Calculated properties

According to PBEsol ΔSCF on r²SCAN+rVV10 geometries, a surface Co atom (bonded to 9 Co, and to In of the adsorbate; level with the adsorbate-free surface's top heavy atom; one of 2 alike) beside reacted InCl3 (split into In (on Co) and 3 × Cl (on Co)) on bare Co(0001) (coverage 1.19 per nm²) (remark: its lab check passed, but had no case like this; its calibration, in a metal, may not carry over; other products may be lower; about the mean of a spin-split line) has an E_B(Co 2p3/2) (E_F = 0, calibrated to one experimental line) of 778.22 eV.